Compound  Space group  Case  Method  Remark  Result
the aqueous cleavage of the B-N bond of B(OH)2-NHBH2 (a cluster model of boron nitride) by water (helped by H3PO4)  -  3 further explicit waters, etchant at 1 mol/L, associative path  ωB97M-V/SMD//B3LYP-D4  this method missed its lab check  ΔE‡_elec(gas) contribution to ΔG‡ (25 °C) -8.0 kJ mol⁻¹; continuum solvation term of the activation Gibbs energy ΔG‡ at 25 °C 52.9 kJ mol⁻¹; contribution of the zero-point energy change to the free energy of activation at 25 °C -13.8 kJ mol⁻¹; thermal enthalpy term in the activation free energy at 25 °C -2.2 kJ mol⁻¹; entropic component of the activation free energy (−TΔS, 25 °C) 56.3 kJ mol⁻¹
C  P6$_3$/mmc  graphitic structure, in tension along [10-10], other stresses relaxed  r2SCAN+rVV10  -  true stress in tension at 1% strain 10.5 GPa; true stress in tension at 2.5% strain 25.4 GPa; true stress in tension at 5% strain 47.7 GPa; true stress in tension at 7.5% strain 66.7 GPa; true stress in tension at 10% strain 82.1 GPa; true stress in tension at 12.5% strain 93.9 GPa